First-principles data

rhombohedral tellurium trioxide in R3̄c, no. 167, (011̄2) surface; r²SCAN; surface energy 1.36 J/m²
orthorhombic GeLi₂Te₄Tl₂ in Fmm2, no. 42, (010) surface; r²SCAN+rVV10; surface energy 0.27 J/m²
Ce2CoSi2 in C2/m, (10-1) surface; r²SCAN; surface energy 1.13 J/m²
Sc3SbTe3 in Pm-3m, (310) surface; r²SCAN+rVV10 (remark: perhaps lowered by a distortion); surface energy 0.66 J/m²